Computed values

P-doped 2H-WS₂ (P63/mmc) with 1% of S sites substituted (3.7×10²⁰ cm⁻³) (bulk layered crystal, periodic array of neutral dopants, at the undoped r2SCAN+rVV10 lattice, no spin-orbit coupling) was studied in LAK on r2SCAN+rVV10 geometries (remark: the same calculation in HSE06 missed its lab check), where its optical effective mass along c (undoped host with as many holes in rigid bands) equals 0.753 m_e and its optical effective mass perpendicular to c (undoped host with as many holes in rigid bands) equals 0.665 m_e.

GaN:Te (P63mc, [Te] = 1.2×10²¹ cm⁻³, 2.78% of N sites) (periodic array of neutral dopants, at the undoped r2SCAN lattice, no spin-orbit coupling) was studied in LAK on r2SCAN geometries (remark: the same calculation in HSE06 missed its lab check), where its optical effective mass along c (undoped host with as many electrons in rigid bands) equals 0.427 m_e and its optical effective mass perpendicular to c (undoped host with as many electrons in rigid bands) equals 0.478 m_e.

Within HSE06 on r2SCAN geometries, SnO₂ (P42/mnm) at a substitutional Ta doping level of 8.6×10²⁰/cm³ (3.12% of Sn positions) (periodic array of neutral dopants, at the undoped r2SCAN lattice, no spin-orbit coupling) (remark: this method missed its lab check) is found to have an optical effective mass along c (undoped host with as many electrons in rigid bands) of 0.316 m_e and an optical effective mass perpendicular to c (undoped host with as many electrons in rigid bands) of 0.389 m_e.

InGaZnO4 (R3m) with Zr on 6.25% of the Zn sites (7.7×10²⁰ cm⁻³) (crystal with Ga and Zn in separate layers, periodic array of neutral dopants, at the undoped r2SCAN lattice, no spin-orbit coupling) was studied in LAK on r2SCAN geometries (remark: the same calculation in HSE06 missed its lab check), where its optical effective mass along c (undoped host with as many electrons in rigid bands) equals 0.604 m_e and its optical effective mass perpendicular to c (undoped host with as many electrons in rigid bands) equals 0.456 m_e.

ZnO:Al (P63mc, [Al] = 1.2×10²¹ cm⁻³, 2.78% of Zn sites) (periodic array of neutral dopants, at the undoped r2SCAN lattice, no spin-orbit coupling) was studied in r2SCAN (remark: the same calculation in HSE06 missed its lab check), where its optical effective mass along c (undoped host with as many electrons in rigid bands) equals 0.457 m_e and its optical effective mass perpendicular to c (undoped host with as many electrons in rigid bands) equals 0.477 m_e.

Within r2SCAN, GaN (P63mc) with O on 2.08% of the N sites (9.2×10²⁰ cm⁻³) (periodic array of neutral dopants, at the undoped r2SCAN lattice, no spin-orbit coupling) (remark: the same calculation in HSE06 missed its lab check) is found to have an optical effective mass along c (undoped host with as many electrons in rigid bands) of 0.389 m_e and an optical effective mass perpendicular to c (undoped host with as many electrons in rigid bands) of 0.437 m_e.

Within TASK on r2SCAN geometries, SnO₂ (tetragonal, P42/mnm) with 3.12% Br occupancy of the O site (1.7×10²¹ cm⁻³) (periodic array of neutral dopants, at the undoped r2SCAN lattice, site symmetry m, no spin-orbit coupling) (remark: the same calculation in HSE06 missed its lab check; another form is close in energy, and other methods may prefer it) is found to have an optical effective mass along c (undoped host with as many electrons in rigid bands) of 0.406 m_e and an optical effective mass perpendicular to c (undoped host with as many electrons in rigid bands) of 0.490 m_e.

InGaZnO4 (R3m) with Sn on 25% of the Ga sites (3.1×10²¹ cm⁻³) (crystal with Ga and Zn in separate layers, periodic array of neutral dopants, at the undoped r2SCAN lattice, no spin-orbit coupling) was studied in TASK on r2SCAN geometries (remark: the same calculation in HSE06 missed its lab check), where its optical effective mass along c (undoped host with as many electrons in rigid bands) equals 1.07 m_e and its optical effective mass perpendicular to c (undoped host with as many electrons in rigid bands) equals 0.549 m_e.